{"compound": "KHg2RhCl8", "space_group": "P-1", "method": "r2SCAN+rVV10", "volume [Å³ per atom]": 25}
{"compound": "AgPt4", "space_group": "Immm, #71", "method": "DFT (r2SCAN)", "volume [Å³ per atom]": 16}
{"compound": "C26H22N4O10Zn2", "space_group": "P-1, #2", "method": "r2SCAN+rVV10", "volume [Å³ per atom]": 10}
{"compound": "In2PdRhBa", "space_group": "P4/nmm, #129", "method": "DFT (r2SCAN)", "volume [Å³ per atom]": 24}
{"compound": "PtPdLa2", "space_group": "R-3m, #166", "method": "DFT (r2SCAN)", "volume [Å³ per atom]": 27}
{"compound": "VCoCs2S4", "space_group": "Fddd, #70", "method": "r2SCAN+rVV10", "volume [Å³ per atom]": 29}
{"compound": "KRbCsI3", "space_group": "P21/m, #11", "method": "r2SCAN+rVV10", "volume [Å³ per atom]": 50}
{"compound": "InSbO3", "space_group": "R3m, #160", "method": "DFT (r2SCAN)", "volume [Å³ per atom]": 16}
{"compound": "CoFeV6", "space_group": "I4/mmm, #139", "method": "DFT (r2SCAN)", "volume [Å³ per atom]": 13}
{"compound": "Ga3RuLa", "space_group": "Pm-3m, #221", "method": "DFT (r2SCAN)", "volume [Å³ per atom]": 19}
{"compound": "Np2CeK3S6", "space_group": "C2/m, #12", "method": "r2SCAN+rVV10", "volume [Å³ per atom]": 27}
{"compound": "PdSi2", "space_group": "Fm-3m, #225", "method": "DFT (r2SCAN)", "volume [Å³ per atom]": 16}
{"compound": "Ga10NiPr3", "space_group": "Pmmm, #47", "method": "DFT (r2SCAN)", "volume [Å³ per atom]": 20}
{"compound": "LuRbFr2F6", "space_group": "Fm-3m, #225", "method": "DFT (r2SCAN)", "volume [Å³ per atom]": 22}
{"compound": "ZrNd2Rb2Se6", "space_group": "C2/m, #12", "method": "r2SCAN+rVV10", "volume [Å³ per atom]": 33}
{"compound": "PZT 50/50", "space_group": "R3, #146", "method": "DFT (r2SCAN)", "volume [Å³ per atom]": 14}
{"compound": "FeCrV2", "space_group": "Fm-3m, #225", "method": "DFT (r2SCAN)", "volume [Å³ per atom]": 13}
{"compound": "AlCoSi", "space_group": "P21/m, #11", "method": "DFT (r2SCAN)", "volume [Å³ per atom]": 13}
{"compound": "BiPt5Fe", "space_group": "P4/mmm, #123", "method": "DFT (r2SCAN)", "volume [Å³ per atom]": 17}
{"compound": "BaSbI", "space_group": "Cmcm, #63", "method": "r2SCAN+rVV10", "volume [Å³ per atom]": 41}
{"compound": "Zn2Au3Pd", "space_group": "C2/m, #12", "method": "DFT (r2SCAN)", "volume [Å³ per atom]": 16}
{"compound": "TiTaCo", "space_group": "Fddd", "method": "DFT (r2SCAN)", "volume [Å³ per atom]": 15}
{"compound": "Sn2AuCa8", "space_group": "C2/m, #12", "method": "DFT (r2SCAN)", "volume [Å³ per atom]": 32}
{"compound": "ZrTiCu", "space_group": "P4/mmm", "method": "DFT (r2SCAN)", "volume [Å³ per atom]": 17}